Br in place of one Ir atom 3.5 Å below the Si-terminated IrSi(011) surface, axes b < a < c | RPBE on rescaled rev-vdW-DF2 geometries (remark: the same calculation in rev-vdW-DF2 missed its lab check on pure metals; a whole plane shifted sideways, so it may depend on the slab's size; metastable, as a structure with a displaced host atom lies lower) | formation energy of substitutional Br on the Ir site relative to HBr(g) − 1/2 H₂(g) and Ir(s): 4.53 eV
Al/Co-terminated (110) face of CoAl with one titanium atom substituted at a top-layer aluminum site | rev-vdW-DF2 (remark: this method missed its lab check on pure metals) | Ti-for-Al substitution energy vs. solid titanium and aluminum: 0.05 eV | segregation energy ΔE_seg referenced to a like site 4.1 Å beneath the surface (negative values favour this site): 0.12 eV
substitutional Ge impurity at a lattice site 1.5 Å beneath the (100) surface of W | r2SCAN+rVV10 on rescaled rev-vdW-DF2 geometries (remark: the same calculation in rev-vdW-DF2 missed its lab check on pure metals) | Ge-for-W substitution energy vs. solid germanium and tungsten: 1.18 eV | segregation energy ΔE_seg referenced to a like site 4.6 Å beneath the surface (negative values favour this site): -0.36 eV
substitutional Cu on one Si site 0.4 Å below the Si-terminated ZrSi₂(021) surface, axes c < a < b, Cu relaxes off the site | BEEF-vdW on rescaled rev-vdW-DF2 geometries (remark: the same calculation in rev-vdW-DF2 missed its lab check on pure metals) | Cu-for-Si substitution energy vs. solid copper and silicon: 0.08 eV | segregation energy ΔE_seg referenced to a like site 5.3 Å beneath the surface (negative values favour this site): -0.89 eV
substitutional I impurity at a lattice site 2.2 Å beneath the (110) surface of Ta | BEEF-vdW on rescaled rev-vdW-DF2 geometries (remark: the same calculation in rev-vdW-DF2 missed its lab check on pure metals) | formation energy of substitutional I on the Ta site relative to HI(g) − 1/2 H₂(g) and Ta(s): 2.69 eV | segregation energy ΔE_seg referenced to a like site 4.6 Å beneath the surface (negative values favour this site): 0.60 eV
substitutional Ti on one Si site 6.1 Å below the Si-terminated CoSi₂(111) surface | rev-vdW-DF2 (remark: this method missed its lab check on pure metals; the thin clean slab is slightly more stable with its upper planes slid) | Ti-for-Si substitution energy vs. solid titanium and silicon: -0.24 eV
substitutional Mo on the W site in amorphous W₄N, site-averaged | RPBE on r2SCAN geometries (remark: not checked against measurements; a learned potential made the glass) | E_sub (vs. bulk Mo and bulk W): -0.11 eV
Pt in place of one Al atom 5.3 Å below the Al-terminated Al3Ta(110) surface | rev-vdW-DF2 (remark: this method missed its lab check on pure metals) | Pt-for-Al substitution energy vs. solid platinum and aluminum: -0.77 eV
In in place of one Al atom in the top plane of the Al-terminated θ-CuAl2(001) surface | r2SCAN+rVV10 on rescaled rev-vdW-DF2 geometries (remark: the same calculation in rev-vdW-DF2 missed its lab check on pure metals) | energy change on replacing one aluminum atom with indium drawn from gaseous InH₃ less 3/2 H₂, the removed atom going to solid aluminum: -2.14 eV | segregation energy ΔE_seg referenced to a like site 4.7 Å beneath the surface (negative values favour this site): -0.79 eV
Mg in place of one Al atom 4.0 Å below the Al-terminated Al3Ti(110) surface | rev-vdW-DF2 (remark: this method missed its lab check on pure metals) | Mg-for-Al substitution energy vs. solid magnesium and aluminum: 1.02 eV
substitutional B on one Sc site 4.8 Å below the Sc-terminated ScSi(010) surface, axes c < a < b, B relaxes off the site | RPBE on rescaled rev-vdW-DF2 geometries (remark: the same calculation in rev-vdW-DF2 missed its lab check on pure metals; run without spin, though it may be magnetic) | energy change on replacing one scandium atom with boron drawn from gaseous BH₃ less 3/2 H₂, the removed atom going to solid scandium: 3.17 eV
one Ge atom filling a single Ti vacancy 1.0 Å beneath the Si-terminated (111) facet of TiSi₂ (C54), a < b < c setting, Ge relaxes off-site | rev-vdW-DF2 (remark: this method missed its lab check on pure metals; the clean surface is partly reconstructed) | Ge-for-Ti substitution energy vs. solid germanium and titanium: 2.22 eV | segregation energy ΔE_seg referenced to a like site 4.7 Å beneath the surface (negative values favour this site): -2.05 eV
Ru in place of one Nb atom in the top plane of the Nb(110) surface | BEEF-vdW on rescaled rev-vdW-DF2 geometries (remark: the same calculation in rev-vdW-DF2 missed its lab check on pure metals) | Ru-for-Nb substitution energy vs. solid ruthenium and niobium: -0.75 eV | segregation energy ΔE_seg referenced to a like site 4.6 Å beneath the surface (negative values favour this site): 0.31 eV
(112) slab of tetragonal WSi₂ with one B atom substituted at the W site 3.1 Å below its Si-terminated surface, B displaced from the lattice site after relaxation | rev-vdW-DF2 (remark: this method missed its lab check on pure metals; a host atom moved far off its site; metastable, as the impurity lies lower away from the site) | energy change on replacing one tungsten atom with boron drawn from gaseous BH₃ less 3/2 H₂, the removed atom going to solid tungsten: 2.03 eV | segregation energy ΔE_seg referenced to a like site 5.1 Å beneath the surface (negative values favour this site): -1.31 eV
substitutional Mg impurity at a lattice site 2.1 Å beneath the (111) surface of Cu | RPBE on rescaled rev-vdW-DF2 geometries (remark: the same calculation in rev-vdW-DF2 missed its lab check on pure metals) | Mg-for-Cu substitution energy vs. solid magnesium and copper: -0.13 eV | segregation energy ΔE_seg referenced to a like site 4.1 Å beneath the surface (negative values favour this site): -0.03 eV
one palladium atom incorporated on the aluminum sublattice of Al₃Sc at 4.9 Å below the Al/Sc-terminated (111) face | rev-vdW-DF2 (remark: this method missed its lab check on pure metals) | Pd-for-Al substitution energy vs. solid palladium and aluminum: -0.89 eV
one zinc atom incorporated on the aluminum sublattice of IrAl at 4.4 Å below the Al/Ir-terminated (110) face | RPBE on rescaled rev-vdW-DF2 geometries (remark: the same calculation in rev-vdW-DF2 missed its lab check on pure metals) | Zn-for-Al substitution energy vs. solid zinc and aluminum: 1.36 eV
Al/Ru-terminated RuAl(110) with one Ru atom 4.2 Å below the surface replaced by C, C displaced from the lattice site after relaxation | rev-vdW-DF2 (remark: this method missed its lab check on pure metals) | formation energy of substitutional C at the Ru site with respect to CH₄(g) − 2 H₂(g) and Ru(s): 3.90 eV
one arsenic atom incorporated on the nickel sublattice of NiSi at 5.0 Å below the Ni/Si-terminated (010) face, b < a < c setting | r2SCAN+rVV10 on rescaled rev-vdW-DF2 geometries (remark: the same calculation in rev-vdW-DF2 missed its lab check on pure metals) | E_sub (As from AsH₃(g) − 3/2 H₂(g), Ni to FM bulk Ni): 3.16 eV
one Sb atom filling a single Pt vacancy 4.0 Å beneath the Si-terminated (011) facet of PtSi, b < a < c setting | r2SCAN+rVV10 on rescaled rev-vdW-DF2 geometries (remark: the same calculation in rev-vdW-DF2 missed its lab check on pure metals; metastable, as a structure with a displaced host atom lies lower) | energy change on replacing one platinum atom with antimony drawn from gaseous SbH₃ less 3/2 H₂, the removed atom going to solid platinum: 3.24 eV
Co/Si-terminated CoSi(100) with one Si atom 3.0 Å below the surface replaced by As | r2SCAN+rVV10 on rescaled rev-vdW-DF2 geometries (remark: the same calculation in rev-vdW-DF2 missed its lab check on pure metals; the slab may have a lower magnetic state; the clean slab may be magnetic) | energy change on replacing one silicon atom with arsenic drawn from gaseous AsH₃ less 3/2 H₂, the removed atom going to solid silicon: 0.81 eV
tetragonal MoSi₂(110) surface (Mo/Si-terminated) containing one Ru-on-Si point defect at a depth of 4.5 Å | r2SCAN+rVV10 on rescaled rev-vdW-DF2 geometries (remark: the same calculation in rev-vdW-DF2 missed its lab check on pure metals) | Ru-for-Si substitution energy vs. solid ruthenium and silicon: 3.46 eV
(100) face of iridium with one molybdenum atom incorporated substitutionally in its first atomic layer | r2SCAN+rVV10 on rescaled rev-vdW-DF2 geometries (remark: the same calculation in rev-vdW-DF2 missed its lab check on pure metals; the real surface reconstructs, unlike this one) | Mo-for-Ir substitution energy vs. solid molybdenum and iridium: -0.55 eV | segregation energy ΔE_seg referenced to a like site 3.8 Å beneath the surface (negative values favour this site): 0.45 eV
Ga in place of one Pd atom 3.9 Å below the Pd(100) surface | BEEF-vdW on rescaled rev-vdW-DF2 geometries (remark: the same calculation in rev-vdW-DF2 missed its lab check on pure metals) | energy change on replacing one palladium atom with gallium drawn from gaseous GaH₃ less 3/2 H₂, the removed atom going to solid palladium: -3.43 eV
substitutional Si on the Ta site in amorphous Ta₂N, site-averaged | r2SCAN (remark: not checked against measurements; a learned potential made the glass) | E_sub (vs. bulk Si and bulk Ta): 1.22 eV
F in place of one Si atom 3.1 Å below the Ni-terminated δ-Ni2Si(100) surface, axes b < a < c | RPBE on rescaled rev-vdW-DF2 geometries (remark: the same calculation in rev-vdW-DF2 missed its lab check on pure metals; the clean slab may be magnetic) | formation energy of substitutional F on the Si site relative to HF(g) − 1/2 H₂(g) and Si(s): 4.29 eV
substitutional Si impurity at a lattice site 1.2 Å beneath the (110) surface of Rh | r2SCAN+rVV10 on rescaled rev-vdW-DF2 geometries (remark: the same calculation in rev-vdW-DF2 missed its lab check on pure metals) | Si-for-Rh substitution energy vs. solid silicon and rhodium: -1.90 eV | segregation energy ΔE_seg referenced to a like site 5.2 Å beneath the surface (negative values favour this site): -0.45 eV
Si in place of one Ti atom 3.8 Å below the Si/Ti-terminated Ti5Si3(0001) surface | BEEF-vdW on rescaled rev-vdW-DF2 geometries (remark: the same calculation in rev-vdW-DF2 missed its lab check on pure metals) | Si-for-Ti substitution energy vs. solid silicon and titanium: 1.61 eV
C in place of one Si atom in the top plane of the Si-terminated TaSi2(10-12) surface | BEEF-vdW on rescaled rev-vdW-DF2 geometries (remark: the same calculation in rev-vdW-DF2 missed its lab check on pure metals) | formation energy of substitutional C at the Si site with respect to CH₄(g) − 2 H₂(g) and Si(s): 3.27 eV | segregation energy ΔE_seg referenced to a like site 4.2 Å beneath the surface (negative values favour this site): -1.04 eV
Ru in place of one Si atom in the top plane of the Si-terminated MnP-type RhSi(011) surface, b < a < c setting | r2SCAN+rVV10 on rescaled rev-vdW-DF2 geometries (remark: the same calculation in rev-vdW-DF2 missed its lab check on pure metals) | Ru-for-Si substitution energy vs. solid ruthenium and silicon: 3.46 eV | segregation energy ΔE_seg referenced to a like site 4.2 Å beneath the surface (negative values favour this site): -0.71 eV
Al/Ni-terminated (110) face of NiAl with one tungsten atom substituted at a top-layer aluminum site | rev-vdW-DF2 (remark: this method missed its lab check on pure metals) | W-for-Al substitution energy vs. solid tungsten and aluminum: 2.72 eV | segregation energy ΔE_seg referenced to a like site 4.2 Å beneath the surface (negative values favour this site): 0.34 eV
N in place of one Ru atom 3.9 Å below the stepped Ru(10-15) surface, N relaxes off the site | rev-vdW-DF2 (remark: this method missed its lab check on pure metals) | energy change on replacing one ruthenium atom with nitrogen drawn from gaseous NH₃ less 3/2 H₂, the removed atom going to solid ruthenium: 3.63 eV